Simulation summary

Within transition-state theory on r²SCAN+rVV10 (no better than guessing on published processes), the initial uptake of tricarbonyl(trimethylenemethane)ruthenium after the inhibitor bis(dimethylamino)dimethylsilane (100 Pa; a layer with a one-molecule gap in each cell wherever it stays, which leaves SiOCH with none) on bare Mo(110) vs. methylated amorphous SiO$_{2}$ standing in for SiOCH, σ(Si-CH$_{3}$) = 2.8 nm⁻², σ(OH) = 1.4 nm⁻² (precursor supplied at 10 Pa) (remark: this method missed its lab check on sticking probabilities; first steps on ideal surfaces, not a film's selectivity; one patch of a glass that a learned potential made; the limits are for a further step that takes 1 s or no time; the slab may have a lower form; this approach missed its lab check on selectivity; uptake on Mo(110) may be too high; uptake on SiOCH may be too low) is found to have a lower limit of log10 of the uptake rate on Mo(110) over that on SiOCH (250 °C) of 9.7, a lower limit of log10 of the uptake rate on Mo(110) over that on SiOCH (350 °C) of 8.9, a upper limit of log10 of the uptake rate on Mo(110) over that on SiOCH (250 °C) of 11.1 and a upper limit of log10 of the uptake rate on Mo(110) over that on SiOCH (350 °C) of 12.2.